First-principles data

| formula | space group | system | functional | result |
|---|---|---|---|---|
| Mn2BaGe2O7 | Cmcm | - | r2SCAN meta-GGA | magnetic moment 0.0 μ_B/atom |
| CaCrCl5 | C2/c | on the lattice of CaTiCl5 | DFT (PBEsol) | average nearest-neighbour interatomic distance 2.385 Å; average distance from the Cr site to its 6 nearest neighbors 2.345 Å |